DFT results

DFT (PBEsol) run on ZnAg3V2 (space group P4/mmm) (remark: not the ground state; doubtful) finished: formation energy = 0.27 eV/atom
DFT (PBEsol) run on elpasolite GaKCs2F6 finished: formation energy = -2.86 eV/atom
DFT (PBEsol) run on Zr2WC2 (space group R3m) finished: formation energy = -0.60 eV/atom
MS-PBEl run on Ag3SeF2 (space group Immm) (remark: doubtful: it includes the strain energy of another functional's geometry) finished: formation energy = -0.60 eV/atom
hybrid DFT (HSE06) run on Au2HPS4 (space group P1) finished: formation energy = -0.18 eV/atom
TM run on Ga3NP2 (space group C222) (remark: doubtful: it includes the strain energy of another functional's geometry) finished: formation energy = -0.27 eV/atom
PET-MAD-S 1.6+D3(BJ) (machine-learned potential) run on CaBr2 (space group Fm-3m) finished: formation energy = -2.44 eV/atom [observed: CaBr2 (Pnnm): formation enthalpy = -682.8 kJ/mol]
DFT (r2SCAN) run on Cu3CsS2 (space group C2/m) finished: formation energy = -0.59 eV/atom
GAM run on Ga2ZnPdSr (space group I-4m2) finished: formation energy = -0.28 eV/atom
r2SCAN+SOC run on Ga3AuCa2 (space group Cm) finished: formation energy = -0.69 eV/atom
DFT (PBEsol) run on SnCuSc (space group P63mc) finished: formation energy = -0.60 eV/atom
DFT (r2SCAN) run on CrMoN (space group P4/nmm) finished: formation energy = -0.26 eV/atom